First-principles data

| Compound | Symmetry | Method | Result |
|---|---|---|---|
| NaLi3MnH6 | R-3m | r²SCAN | field gradient Vzz (Na) -1.89 ×10²¹ V/m²; field gradient's asymmetry (Na) 0.00; quadrupole coupling size (Na) 4.75 MHz; highest NQR line (Na) 2.37 MHz; field gradient Vzz (Li) -0.34 ×10²¹ V/m²; field gradient's asymmetry (Li) 0.41 |
| RbMnUTe3 | P2_1/m | r2SCAN+rVV10 | field gradient Vzz (Rb) -1.42 ×10²¹ V/m²; field gradient's asymmetry (Rb) 0.42; quadrupole coupling size (Rb) 4.58 MHz; highest NQR line (Rb) 2.36 MHz; field gradient Vzz (Mn) -1.83 ×10²¹ V/m²; field gradient's asymmetry (Mn) 0.49 |